DFT results

[GGA-PBEsol] B at the Σ9 (221)[1-10] symmetric tilt grain boundary in fcc Rh, 1.15 solutes per nm² of boundary (remark: the same calculation in r2SCAN missed its lab check): lowest segregation energy E_seg,min with respect to the most stable solute site in bulk Rh (negative if bound) = -1.26 eV